{"compound": "α-cristobalite SiO2(101) with 4.9 single silanols per nm²", "system": "reaction O-Ta(NMe2)4* + H → O-Ta(NMe2)3(NMeCH2)* + H2 (hydrogen abstraction by a radical; following O-H* + Ta(NMe2)5 → O-Ta(NMe2)4* + HNMe2; the grafted Ta is bonded to one O of the surface), 1.63 nm² cell", "method": "r2SCAN+rVV10", "QTAIM (Bader) charge of the reacting C atom at the transition state [e]": 0.35}
{"compound": "monoclinic HfO₂(-111) hydroxylated to 2.3 bridged and 2.3 terminal OH groups/nm²", "system": "C atom (bonded to H and 2 C, and to Hf of the surface) of intact adsorbed MgCp2, adsorbed at an areal density of 0.76/nm²", "method": "r2SCAN+rVV10", "remark": "partly dissociated, with a bond stretched by over 18%", "interatomic distance between bonded C and H atoms [Å]": 1.09, "minimum C–C bond length [Å]": 1.43, "d_max(C–C) [Å]": 1.44, "bond length between adsorbate C and surface Hf [Å]": 2.58, "Δz above the uppermost heavy atom of the adsorbate-free surface [Å]": 1.0}
{"compound": "low-density amorphous InGaZnO₄ (4.75 g/cm³)", "system": "O atom (bonded to 3 In and 1 Zn; 2.79 Å from the defect) at interstitial H (charge -1; as H on metal; nearest metals Ga at 1.7 Å, In at 2.0 Å, In at 2.4 Å, In at 3.2 Å and Ga at 3.4 Å)", "method": "DFT-r2SCAN", "remark": "not checked against measurements; a learned potential made the glass; usually not the lowest form at this charge; without the cell's charged background, about 0.2 eV higher per unit of positive charge; with the core hole its sign may differ", "initial-state oxygen 1s core-electron binding energy minus its mean value in the film without defects [eV]": 0.21, "O 1s binding energy shift in the initial-state approximation, relative to the same atom without the defect [eV]": -0.33}
{"compound": "fcc Rh Σ5 (430)/(100)[001] ATGB", "method": "DFT-r2SCAN", "r_void,max (void center to nearest nucleus) [Å]": 2.15}
{"compound": "gaseous Lu(OH)2⁺", "system": "singlet, cation of: dihydroxolutetium", "method": "ωB97X-D3(BJ)", "Lu–O distance (center to ligand) [Å]": 1.908, "O–Lu–O valence angle [degrees]": 118}
{"compound": "MoRhP", "space_group": "Pnma", "system": "r2SCAN-optimized geometry with lattice parameters b < a < c", "method": "LAK + Boltzmann transport with a constant relaxation time", "remark": "the same calculation in r2SCAN missed its lab check on Hall coefficients for a constant mean free path; the mean Hall coefficient's sign depends on the scattering that is assumed; so anisotropic that a polycrystal's value can lie far from the mean", "ordinary Hall coefficient R0 at 295 K in a weak field parallel to a (negative for electron-like carriers) [×10⁻¹⁰ m³/C]": 14.7, "ordinary Hall coefficient R0 at 295 K in a weak field parallel to b (negative for electron-like carriers) [×10⁻¹⁰ m³/C]": -15.3, "weak-field ordinary Hall constant at 295 K for a c-axis field (positive if hole-like) [×10⁻¹⁰ m³/C]": 7.74, "ordinary ⟨RH⟩ (295 K, B → 0, orientation average) [×10⁻¹⁰ m³/C]": 2.38}
{"compound": "elemental silicon (Si)", "space_group": "Fd-3m", "system": "C_i at the core of the undissociated 60° dislocation, Burgers vector 1/2⟨110⟩, line along ⟨110⟩, glide plane (111), core structure: glide set, with a 5/7 ring and its core atoms paired along the line, one defect per 15.4 Å of line", "method": "dielectric-dependent r2SCAN hybrid on r2SCAN geometries", "remark": "the same calculation in r2SCAN missed its lab check", "defect–dislocation interaction energy at defect charge q = 0, with attraction counted as positive [eV]": 1.97}
{"compound": "α-Al2O3", "space_group": "R-3c", "system": "C on Al's site next to interstitial O, charge -1, C1 symmetry, local vibrational mode: the 3rd highest of 3", "method": "DFT-r2SCAN", "remark": "its lab check passed, but had no case like this", "harmonic isotopic shift Δν relative to ¹²C on ¹³C labeling of the defect's C atom [1/cm]": -8.5, "ν_harm(¹⁸O) − ν_harm(¹⁶O) for isotopic substitution of the defect O [1/cm]": -8.7}